1. MgZnZr6O2 [Fm-3m]: r²SCAN+rVV10 (remark: doubtful: the cell and its end members may not have kept one structure) enthalpy of mixing ΔH_mix from the Pm-3m end members MgZr3O and ZnZr3O 7.551 meV atom⁻¹
2. RhIr2Mg3 [P4/mmm]: rVV10 formation energy from the elements -0.38 eV/atom
3. 3R-TaSe2 [R3m], at 2 GPa: rVV10 DOS within ~0.2 eV of EF 0.832 states/eV per atom, mean magnitude of the group velocity on the Fermi surface 2.625 10⁵ m/s
4. KInO2 [P63/mmc]: optPBE-vdW formation energy from the elements -1.78 eV/atom
5. Mg2Hg4Se3S3 [P1]: DFT-r2SCAN minimum optical phonon frequency ω_min at the Γ point (imaginary modes negative) 23.22 cm^-1
6. Ti3HfZn4 [P4/mmm]: DFT-PBEsol Voigt–Reuss–Hill shear modulus 51.94 GPa, modulus of elasticity (Hill average) 137.1 GPa, elastic constant C11 150.3 GPa, elastic constant C12 114.2 GPa, elastic constant C13 114.8 GPa, elastic constant C33 152.2 GPa
7. LaY2In3 [P4/mmm]: DFT-PBEsol elastic constant C33 76.61 GPa, elastic constant C44 48.75 GPa, Hill-averaged Poisson ratio 0.309
8. CaPbO3 [R-3], on the lattice of CaSnO3: DFT (LDA) relative permittivity εr (electronic contribution, averaged over directions) 4.486, directionally averaged long-wavelength refractive index 2.118, birefringence (ne − no) -0.121
9. CaIrPtSi2 [I-4m2]: DFT-PBEsol formation energy from the elements -0.94 eV/atom
10. Cd4Zn2Se2Te3S [P1], +2% biaxial strain in the (100) plane: Stillinger-Weber (force field) energy relative to the unstrained structure 7.520 meV atom⁻¹, ⟨σ∥⟩ (tension positive) 2.081 GPa
11. Rh5CuAl4 [P4/mmm]: HSEsol calculated Eg 0.00 eV
12. MgHfAuZn [F-43m]: DFT (LDA) (remark: without LO-TO splitting) highest Γ-point phonon frequency 279 cm^-1
13. Cs2HgIBr3 [Immm]: DFT-r2SCAN atomic volume 43.3 Å³/atom
14. ordered Mg0.4Cd0.4Hg0.2Se0.2Te0.8 [Cm]: PET-MAD-S 1.6+D3(BJ) (machine-learned potential) (remark: without LO-TO splitting) highest Γ-point phonon frequency 287 cm^-1
15. Tl2MnSnSe4 [I-42m], on the lattice of Tl2MnSnTe4: DFT-HSE06 calculated Eg 1.55 eV
16. MnFe2Co [R-3m]: DFT-PBEsol (remark: doubtful) polycrystalline longitudinal elastic wave velocity vl 6.714 km s⁻¹, transverse wave speed cT in a polycrystalline solid 3.921 km s⁻¹, Debye temperature derived from elastic moduli 595.6 K